Calculations on a neutral vanadium-on-niobium antisite defect (site 2 of 2) in VNbO4 (space group Cm, monoclinic) (36-atom host supercell) with DFT (PBEsol) yield an average outward breathing displacement of the defect's nearest neighbours of -0.020 Å and a maximum host-atom displacement of 0.130 Å.
With PET-OMAD-S (machine-learned potential), we obtain for Hf4SiGe3 (space group Pm-3m) a vt (polycrystal) of 2.338 km/s and a θD from elastic constants of 290.8 K.
With r2SCAN+D3(BJ), we obtain for tin on the arsenic site (Sn_{As}) (site 4 of 4) in In3Al2PAs4 (space group Imm2, orthorhombic) (1 in every 20 substituted) (remark: doubtful: the moment doesn't fit the electron count, so bands are partly filled on this k-mesh) a calculated largest energy gap near the Fermi level of 0.750 eV and a calculated energy gap between occupied and unoccupied states of 0.000 eV.
Calculations on a (110)-oriented surface of CoNiAs (space group F-43m, cubic) (thickness t = 9.5 Å) with DFT-LDA (remark: doubtful: it includes the strain energy of another functional's geometry) yield a specific surface energy of 1.69 J m⁻².
Calculations on a (11-20)-oriented surface of Ti3CoS6 (space group R-3, rhombohedral) (thickness t = 5.7 Å) with DFT (PBEsol) yield an electronic DOS in a window of about ±0.2 eV centered on the Fermi energy of 0.565 states/eV per atom.
With DFT (PBEsol), we obtain for the (11-20) surface of Mg4Pt2GaGe (space group P-6m2) (4.4 Å film) a specific surface energy of 1.13 J m⁻².
Calculations on germanium on the antimony site (Ge_{Sb}) in Al4As3Sb (space group I2_12_12_1, orthorhombic) (1 in every 4 substituted) with HSE06 hybrid DFT yield a calculated largest energy gap near the Fermi level of 1.570 eV and a calculated energy gap between occupied and unoccupied states of 0.000 eV.
Calculations on a neutral Sn vacancy (3-fold site) in Ca3Pd2Sn3 (space group P-1) (32-atom cell, from the pure elements) with DFT (PBEsol) yield a defect formation enthalpy ΔHf of 2.35 eV.
With vdW-DF3-opt2, we obtain for Sc3ZnC (space group Cmcm, orthorhombic) a heat of formation of -0.47 eV per atom.
With SOGGA, we obtain for the (101) surface of SmCo2Si2 (space group I4/mmm) (7.2 Å film) an electronic DOS in a window of about ±0.2 eV centered on the Fermi energy of 2.421 states/eV per atom, a near-EF spin polarization of 69.05 % and a largest local magnetic moment (spin contribution) of 5.395 μ_B.
With HSEsol, we obtain for the (111) surface of Cs2CeI6 (space group Fm-3m) (13.6 Å film) a calculated Eg^dir of 1.940 eV.
With TM, we obtain for a neutral missing gallium atom (V_{Ga}) (site 6 of 6) in InGa6P3As4 (space group P1, triclinic) (28-atom simulation cell, with respect to the elemental phases) (remark: doubtful: it includes the strain energy of another functional's geometry) a defect formation enthalpy ΔHf of 3.59 eV.
Calculations on carbon on the nitrogen site (C_{N}) (site 2 of 5) in Ga2Al4N5As (space group Cm, monoclinic) (1 in every 10 substituted) with DFT (PBEsol) yield a substitution energy E_sub of 2.25 eV.
Calculations on SrCaPtLi (space group Cm) with DFT (PBEsol) yield a volume of 29.1 Å³/atom.
Calculations on a (010)-oriented surface of Pt2GeSi2 (space group P2_1/m, monoclinic) (thickness t = 7.2 Å) with r2SCAN meta-GGA yield a work function Φ of 4.73 eV.
With DFT (PBEsol), we obtain for La2AsTe (space group R-3m, rhombohedral) a wavenumber of the lowest-lying optical phonon at the Brillouin zone centre (negative if imaginary) of 101.8 cm-1.
Calculations on a (100)-oriented surface of Np2Rh2In (space group P4/mbm, tetragonal) (thickness t = 3.7 Å) with DFT (PBEsol) yield a specific surface energy of 1.60 J m⁻².
With HSE06 hybrid DFT, we obtain for a (001)-oriented surface of Sc2NO (space group C2/c, monoclinic) (thickness t = 4.4 Å) a work function Φ of 2.35 eV.
Calculations on Ti8Mo4Ni3Rh (space group Pm-3m, cubic) with MS-PBEl (remark: doubtful: it includes the strain energy of another functional's geometry) yield a ΔH_mix relative to Ti2MoNi (Fm-3m) and Ti2MoRh (Fm-3m) of -4.628 meV atom⁻¹.
With r2SCAN+SOC, we obtain for the (10-10) surface of MgY2Rh3 (space group P-3m1) (12.1 Å film) a work function Φ of 3.51 eV.
With r2SCAN+SOC, we obtain for germanium on the carbon site (Ge_{C}) (next to 3 Hf and 3 Ti) in Hf5Ti2C3N4 (space group R3m, rhombohedral) (with 11.1% germanium) (remark: doubtful: the average over energy may be far from the value at the Fermi level itself, and can even change the other way) an electronic DOS in a window of about ±0.4 eV centered on the Fermi energy of 0.269 states/eV per atom.
With DFT (PBEsol), we obtain for a (101)-oriented surface of Rb2TeAt6 (space group I4/m, tetragonal) (thickness t = 20.2 Å) a specific surface energy of 0.08 J m⁻².
Calculations on a (010)-oriented surface of MgHgS2 (space group Pna2_1, orthorhombic) (thickness t = 8.1 Å) with HSE06 hybrid DFT yield an average distance from each atom to its closest neighbor of 2.417 Å, a film thickness t from the outermost nuclear positions of 6.535 Å and a shortest interatomic distance d_min of 2.362 Å.
Calculations on Li3Ge (space group Immm, orthorhombic) with DFT (PBEsol) (remark: doubtful) yield a volume of 14.9 Å³/atom.